Simulation summary

At the DFT (r2SCAN) level, iridium diffusion by exchange with a vacancy in AlRh [Pm-3m] (begun from Ir on an Al site and an Al vacancy, lowest pair configuration with Ir relocated to an Rh site) (remark: this method missed its lab check; an upper bound) shows a diffusion activation energy at constant vacancy concentration of 2.07 eV.